{"compound": "GaAs5Se6Te3", "space_group": "P3m1", "system": "-1.5% biaxial strain in the (0001) plane", "method": "r²SCAN+D3(BJ)", "energy relative to the unstrained cell [meV/atom]": 4.128, "mean in-plane stress, positive in tension [GPa]": -1.830}